formula  space group  case  method  two-signed thermopower at 600 K [uV/K]
Bi2SnTe4  R-3m  temperature: 600, bands: hse06, doping: 20  Boltzmann transport in two models of scattering (r2SCAN's bands fitted to HSE06's, with spin-orbit coupling)  -54